Calculated properties

formula & system & method & remark & Rice-Wang change in cleavage work per impurity atom (negative when embrittling), impurity left on the MoSi₂ side of the cleaved interface [eV] \\
\hline
interstitial F at the coincidence interface of tetragonal MoSi2(110) with N-terminated wurtzite AlN(000-1) & 1 solute per 0.71 nm², 4:9 surface unit cell match, twist angle 0.1°, AlN strain -2.8% and -3.1% & RPBE & the same calculation in r2SCAN missed its lab check; an idealized interface, with no sites tried inside the AlN; a lower, rearranged form isn't counted; a lower, rearranged form on a fracture surface isn't counted; the conductor would break within itself first; the fracture surfaces are metastable & -1.24 \\